Relaxed structures from a DFT study of these cases:
- bis(cyclopentadienyl)dimethylhafnium adsorbed on a full inhibitor layer of 3-hexyne (bound by hexyne → C6H9* + ½ H2; 2.7 per nm²) on bare Cu(111)
- the reaction HfCp2Me2 → Hf(C5H5)2Me* + Me* (HfCp2Me2 = bis(cyclopentadienyl)dimethylhafnium) at a full inhibitor layer of 3-hexyne (bound by hexyne → C6H9* + ½ H2; 2.7 per nm²) on bare Cu(111)
- the reaction HfCp2Me2 → HfC11H13* + CH3* (HfCp2Me2 = bis(cyclopentadienyl)dimethylhafnium) at a full inhibitor layer of 3-hexyne (bound by hexyne → C6H9* + ½ H2; 2.7 per nm²) on bare Cu(111)
- bis(cyclopentadienyl)dimethylhafnium adsorbed on a full inhibitor layer of 3-hexyne (bound by hexyne → C6H9* + ½ H2; 2.7 per nm²), less one molecule per cell, on bare Cu(111)

They can include metastable forms and reference structures, such as a clean host or a free molecule. Learned potentials proposed many of the starting structures, and made any amorphous part.

A slab (C30Cu108H43Hf), relaxed in r2SCAN+rVV10 with the first 54 atoms held:
182
Lattice="13.0813 0 0 -6.5407 11.3288 0 0 0 27.5" pbc="T T F"
Cu 2.907 0 6
Cu 7.267 0 6
Cu 11.628 0 6
Cu 0.727 1.259 6
Cu 5.087 1.259 6
Cu 9.448 1.259 6
Cu -1.454 2.518 6
Cu 2.907 2.518 6
Cu 7.267 2.518 6
Cu 0.727 3.776 6
Cu 5.087 3.776 6
Cu 9.448 3.776 6
Cu -1.454 5.035 6
Cu 2.907 5.035 6
Cu 7.267 5.035 6
Cu -3.634 6.294 6
Cu 0.727 6.294 6
Cu 5.087 6.294 6
Cu -1.454 7.553 6
Cu 2.907 7.553 6
Cu 7.267 7.553 6
Cu -3.634 8.811 6
Cu 0.727 8.811 6
Cu 5.087 8.811 6
Cu -5.814 10.07 6
Cu -1.453 10.07 6
Cu 2.907 10.07 6
Cu 1.454 0 8.055
Cu 5.814 0 8.055
Cu 10.174 0 8.055
Cu -0.727 1.259 8.055
Cu 3.634 1.259 8.055
Cu 7.994 1.259 8.055
Cu 1.454 2.518 8.055
Cu 5.814 2.518 8.055
Cu 10.174 2.518 8.055
Cu -0.727 3.776 8.055
Cu 3.634 3.776 8.055
Cu 7.994 3.776 8.055
Cu -2.907 5.035 8.055
Cu 1.454 5.035 8.055
Cu 5.814 5.035 8.055
Cu -0.727 6.294 8.055
Cu 3.634 6.294 8.055
Cu 7.994 6.294 8.055
Cu -2.907 7.553 8.055
Cu 1.454 7.553 8.055
Cu 5.814 7.553 8.055
Cu -5.087 8.811 8.055
Cu -0.727 8.811 8.055
Cu 3.634 8.811 8.055
Cu -2.907 10.07 8.055
Cu 1.454 10.07 8.055
Cu 5.814 10.07 8.055
Cu 8.706 0.008 10.089
Cu 2.169 1.237 10.082
Cu 10.902 1.244 10.068
Cu 6.537 1.267 10.086
Cu 0.004 2.515 10.112
Cu 4.361 2.481 10.097
Cu 8.72 2.511 10.083
Cu -2.173 3.773 10.107
Cu 2.163 3.756 10.084
Cu 6.528 3.803 10.101
Cu -0.001 5.027 10.141
Cu 4.313 5.03 10.131
Cu 8.701 5.029 10.107
Cu -2.165 6.264 10.102
Cu 2.156 6.282 10.087
Cu 6.517 6.296 10.101
Cu 4.362 7.532 10.113
Cu 8.71 7.54 10.093
Cu -2.173 8.828 10.107
Cu 2.153 8.822 10.099
Cu 6.527 8.775 10.146
Cu 4.377 10.031 10.106
Cu -4.37 10.052 10.085
Cu -0.011 10.076 10.136
Cu -2.187 11.314 10.093
Cu 6.529 11.305 10.079
Cu 0.017 7.553 10.161
Cu 2.853 7.556 12.049
Cu 0.716 1.195 12.129
Cu 9.504 1.304 12.115
Cu 2.919 2.446 12.098
Cu 11.623 2.463 12.105
Cu 7.28 2.59 12.094
Cu 5.048 3.704 12.098
Cu 9.436 3.784 12.118
Cu -3.613 6.279 12.102
Cu -1.497 7.57 12.09
Cu -3.652 8.803 12.127
Cu 2.941 10.113 12.073
Cu 7.265 10.063 12.114
Cu -3.685 11.311 12.12
Cu 5.097 11.315 12.128
Cu 7.389 0.132 12.164
Cu 5.102 1.205 12.172
Cu 0.743 3.63 12.193
Cu -1.459 4.988 12.234
Cu 2.793 5.002 12.178
Cu 7.236 5.078 12.191
Cu 4.982 6.161 12.194
Cu 7.347 7.548 12.21
Cu 5.039 8.789 12.242
Cu -1.566 10.066 12.232
Cu 0.7 6.391 12.265
Cu 0.715 8.873 12.262
C 5.877 0.004 13.652
C 1.365 4.985 13.703
C 6.502 6.412 13.7
C 0.254 10.324 13.7
C 0.018 4.979 13.755
C 5.555 7.365 13.764
C -1.215 4.727 14.338
C 4.755 8.346 14.313
H 3.694 8.101 14.383
C 0.821 9.296 14.422
H 1.907 9.262 14.482
H -1.401 3.684 14.597
H -2.013 6.719 14.602
H 4.861 1.578 14.719
H 7.591 4.815 14.656
H 2.948 4.109 14.823
C 5.589 0.787 14.926
H 2.615 0.965 14.927
H 7.301 2.106 14.86
C 6.975 5.674 14.946
H -4.669 9.416 14.903
C 2.209 4.905 14.97
H 2.793 5.831 15.037
H -3.017 9.954 15.011
H -3.1 5.42 15.091
C -2.056 5.735 15.072
H 6.288 9.649 15.072
H 4.667 10.355 15.077
C 5.232 9.433 15.235
H 5.219 4.485 15.326
H -1.015 8.599 15.285
H 0.322 7.441 15.392
C 0.06 8.501 15.438
H 7.649 6.362 15.473
H 5.113 0.093 15.628
C 6.836 1.395 15.553
C -3.801 9.435 15.577
H 0.115 0.546 15.738
H -3.484 8.394 15.707
H 7.577 0.626 15.787
C 2.259 1.099 15.939
C 5.845 5.21 15.854
H -1.709 5.836 16.11
H 0.88 3.722 16.208
H 5.209 6.044 16.159
C 1.437 4.659 16.258
H 5.095 9.122 16.277
C 0.93 0.87 16.37
H 0.292 8.859 16.449
H 6.588 1.927 16.476
H 0.732 5.467 16.465
H 6.242 4.734 16.753
H 7.059 7.95 16.907
C 3.011 1.52 17.056
H 4.061 1.766 17.064
H 2.13 4.587 17.1
Hf -4.196 10.465 17.533
C 0.86 1.17 17.75
H -1.385 11.019 17.66
C 7.433 8.416 17.805
H -3.715 7.367 18.133
C 2.149 1.554 18.18
H 5.88 9.943 18.261
C -2.079 10.462 18.296
H -0.019 1.099 18.373
H -1.704 9.436 18.375
C -4.434 8.105 18.457
C 6.819 9.474 18.509
H 2.431 1.824 19.187
H -2.001 10.904 19.297
C -4.3 8.961 19.569
C -5.422 9.819 19.599
H -3.468 8.981 20.255
H -5.613 10.592 20.328

A slab (C30Cu108H43Hf, net moment 1 μB), relaxed in r2SCAN+rVV10 with the first 54 atoms held:
182
Lattice="13.0813 0 0 -6.5407 11.3288 0 0 0 27.5" pbc="T T F"
Cu 2.907 0 6
Cu 7.267 0 6
Cu 11.628 0 6
Cu 0.727 1.259 6
Cu 5.087 1.259 6
Cu 9.448 1.259 6
Cu -1.454 2.518 6
Cu 2.907 2.518 6
Cu 7.267 2.518 6
Cu 0.727 3.776 6
Cu 5.087 3.776 6
Cu 9.448 3.776 6
Cu -1.454 5.035 6
Cu 2.907 5.035 6
Cu 7.267 5.035 6
Cu -3.634 6.294 6
Cu 0.727 6.294 6
Cu 5.087 6.294 6
Cu -1.454 7.553 6
Cu 2.907 7.553 6
Cu 7.267 7.553 6
Cu -3.634 8.811 6
Cu 0.727 8.811 6
Cu 5.087 8.811 6
Cu -5.814 10.07 6
Cu -1.453 10.07 6
Cu 2.907 10.07 6
Cu 1.454 0 8.055
Cu 5.814 0 8.055
Cu 10.174 0 8.055
Cu -0.727 1.259 8.055
Cu 3.634 1.259 8.055
Cu 7.994 1.259 8.055
Cu 1.454 2.518 8.055
Cu 5.814 2.518 8.055
Cu 10.174 2.518 8.055
Cu -0.727 3.776 8.055
Cu 3.634 3.776 8.055
Cu 7.994 3.776 8.055
Cu -2.907 5.035 8.055
Cu 1.454 5.035 8.055
Cu 5.814 5.035 8.055
Cu -0.727 6.294 8.055
Cu 3.634 6.294 8.055
Cu 7.994 6.294 8.055
Cu -2.907 7.553 8.055
Cu 1.454 7.553 8.055
Cu 5.814 7.553 8.055
Cu -5.087 8.811 8.055
Cu -0.727 8.811 8.055
Cu 3.634 8.811 8.055
Cu -2.907 10.07 8.055
Cu 1.454 10.07 8.055
Cu 5.814 10.07 8.055
Cu 8.698 0.007 10.103
Cu 2.173 1.227 10.094
Cu 10.897 1.242 10.067
Cu 6.538 1.265 10.088
Cu -0.003 2.515 10.094
Cu 4.363 2.482 10.092
Cu 8.723 2.511 10.081
Cu -2.176 3.777 10.111
Cu 2.164 3.759 10.069
Cu 6.533 3.798 10.098
Cu -0.002 5.032 10.136
Cu 4.319 5.033 10.127
Cu 8.701 5.029 10.104
Cu -2.165 6.262 10.102
Cu 2.156 6.284 10.085
Cu 6.519 6.292 10.095
Cu 4.364 7.537 10.113
Cu 8.714 7.549 10.109
Cu -2.182 8.826 10.115
Cu 2.155 8.824 10.098
Cu 4.372 10.028 10.107
Cu -4.371 10.052 10.075
Cu -0.009 10.079 10.127
Cu -2.201 11.313 10.102
Cu 6.532 11.287 10.09
Cu 0.02 7.558 10.158
Cu 6.535 8.781 10.171
Cu 2.855 7.562 12.045
Cu 0.689 1.221 12.091
Cu 9.49 1.298 12.122
Cu 2.925 2.454 12.085
Cu 11.612 2.467 12.102
Cu 7.285 2.585 12.093
Cu 5.056 3.711 12.087
Cu 9.438 3.783 12.122
Cu -3.606 6.268 12.103
Cu -1.49 7.557 12.087
Cu 2.94 10.114 12.08
Cu 5.089 11.316 12.122
Cu 7.365 0.129 12.198
Cu 5.099 1.21 12.166
Cu 0.752 3.632 12.152
Cu -1.443 4.977 12.246
Cu 2.812 5.003 12.16
Cu 7.238 5.064 12.191
Cu 4.985 6.184 12.189
Cu 7.331 7.492 12.199
Cu -3.655 8.8 12.162
Cu -5.8 10.059 12.165
Cu -1.518 10.058 12.186
Cu -3.687 11.304 12.158
Cu 0.704 6.396 12.277
Cu 5.051 8.8 12.261
Cu 0.735 8.883 12.258
C 1.414 4.94 13.654
C 0.059 5.008 13.72
C 6.455 6.392 13.736
C 0.156 10.297 13.747
C -0.729 11.317 13.693
C 5.526 7.366 13.792
C -4.366 10.117 13.832
H -3.828 9.249 14.237
H -5.374 10.101 14.267
H -3.882 11.009 14.26
C -1.124 4.67 14.366
H 3.706 8.228 14.375
C 4.787 8.37 14.376
C 0.832 9.27 14.378
H 1.906 9.4 14.494
H -1.211 3.618 14.645
H -2.153 6.56 14.595
H 5.309 1.822 14.687
H 2.691 2.685 14.679
H 6.675 4.507 14.73
H 3.251 5.126 14.766
C 5.42 0.764 14.947
C 2.224 4.787 14.938
C 6.821 5.567 14.965
C -2.036 5.603 15.107
H 7.901 5.676 15.115
H -0.907 8.246 15.097
H 5.126 10.395 15.077
H 4.412 0.439 15.235
H 10.056 5.156 15.213
H 0.573 7.289 15.19
C 0.162 8.295 15.299
C 2.234 3.343 15.429
C 5.315 9.361 15.379
H 6.388 9.238 15.539
H 1.222 2.977 15.615
H 1.793 5.438 15.71
H 7.388 0.925 15.832
H -4.482 7.812 15.8
C 6.38 0.616 16.12
H -1.648 5.806 16.115
H 4.988 5.848 16.097
C 6.068 5.933 16.238
H -2.623 9.733 16.165
H 0.293 8.598 16.346
H 4.817 9.201 16.342
H 2.804 3.249 16.356
H 1.637 0.095 16.466
H 6.287 6.958 16.544
H -0.108 10.912 16.468
C -3.904 7.982 16.697
C -2.899 8.974 16.88
H 6.054 1.24 16.955
H 6.354 5.264 17.053
H 3.079 0.532 17.358
C 2.039 0.211 17.487
H 1.488 1.037 17.943
C -3.943 7.197 17.877
H 8.472 6.366 18.057
C -2.348 8.812 18.175
H 5.518 8.147 18.442
Hf -4.716 9.514 18.424
H 5.497 10.838 18.464
H -1.572 9.418 18.617
C -2.993 7.711 18.786
C 6.1 8.784 19.09
C 6.06 10.201 19.131
H -2.808 7.346 19.786
C 6.995 8.352 20.102
C 6.935 10.638 20.142
H 7.239 7.327 20.334
H 0.612 0.338 20.384
C 7.534 9.501 20.741
H -4.859 9.505 21.572
